Compound	Case	Method	Remark	Result
dimer-reconstructed Si(100)-(2×1) surface with each dimer atom capped by one Cl	etch step (*Ge)2(*SiCl)SiCl + Cl2(g) → (*Ge)2SiCl2 + *SiCl2 (Cl2 breaking the Si-Si dimer bond; Ge in place of two of the site's Si neighbours), 1.18 nm² surface cell	r2SCAN+rVV10	-	zero-point correction to the adsorption energy before reaction 0.01 eV; zero-point correction to the reaction energy (from the separated reactants to the product) 0.05 eV
aminated monoclinic HfO2(001) with bridging NH2 at 3.8 per nm² and bridging OH at 3.8 per nm²	etch step *Hf + *NH2 + HF(g) → *Hf-F + NH3(g) (HF turning NH2 into NH3), 1.06 nm² surface cell	r2SCAN+rVV10	the surface is metastable, as it has a lower form	zero-point correction to the adsorption energy before reaction 0.07 eV; zero-point correction to the reaction energy (from the separated reactants to the separated products) 0.00 eV
β-Si3N4(0001) with surface densities of 6.0 NH2/nm² and 6.0 NH/nm²	etch step (*N)SiF3 + PF5(g) → *N(PF4) + SiF4(g) (PF5 breaking the last Si-N back bond; once the site has reacted with 2 HF; the site also has a dative bond), 1.50 nm² surface cell	r2SCAN+rVV10	the reference surface relaxed to a lower form	zero-point correction to the adsorption energy before reaction 0.02 eV
bare Pt(111)	reaction Hf(NMe2)4 → Hf(NMe2)3* + NMe2* (dissociative adsorption), 1.07 nm² cell	r2SCAN+rVV10	its electronic state is in doubt	zero-point correction to the adsorption energy before reaction 0.00 eV; zero-point correction to the reaction energy (from the separated reactants to the product) -0.01 eV
AlN(10-10), outermost Al atoms each bonded to one NH2, outermost N atoms each bonded to one H	reaction N-H* + Sn(NMe2)4 → N-Sn(NMe2)3* + HNMe2 (first ligand exchange), 0.93 nm² surface cell	r2SCAN+rVV10	-	zero-point correction to the adsorption energy before reaction 0.01 eV; zero-point correction to the reaction energy (from the separated reactants to the separated products) 0.06 eV
clean Ge(111)-2×2 adatom surface	reaction B2H6(g) → BH3* + BH3(g) (dissociative adsorption; one BH3 stays on the Ge rest atom) at an adatom and the nearest rest atom (bare Ge and bare Ge), 1.66 nm² surface cell	r2SCAN+rVV10	-	zero-point correction to the adsorption energy before reaction 0.03 eV; zero-point correction to the reaction energy (from the separated reactants to the separated products) -0.21 eV
otherwise H-covered Si(001)-2×1	reaction Ga(CH3)3(g) → Ga(CH3)2* + CH3* (dissociative adsorption; Ga(CH3)2 goes to the Ge atom and CH3 to the Si atom) at the two atoms of one dimer (bare Si and bare Ge), 2.36 nm² cell	r2SCAN+rVV10	-	zero-point correction to the adsorption energy before reaction 0.04 eV; zero-point correction to the reaction energy (from the separated reactants to the product) 0.08 eV
clean rhodium (111) surface	reaction SiMe3(NMe2) → SiMe3* + NMe2* (dissociative adsorption), 0.99 nm² surface cell	r2SCAN+rVV10	r2SCAN+rVV10's magnetism here may be an artefact	zero-point correction to the adsorption energy before reaction -0.02 eV; zero-point correction to the reaction energy (from the separated reactants to the product) -0.05 eV